According to HSE, EuMn2Bi2 (P-3m1) (remark: not the ground state) has a lowest optical phonon at the zone centre (negative if imaginary) of 49.20 cm⁻¹.